Simulation summary

Within r2SCAN+D3(BJ), GaTiB (space group P-6m2, #187) (remark: doubtful: the cell and its end members may not have kept one structure) is found to have an energy relative to the composition-weighted average of TiB2 and TiGa2 in their P6/mmm forms of 390.1 meV per atom.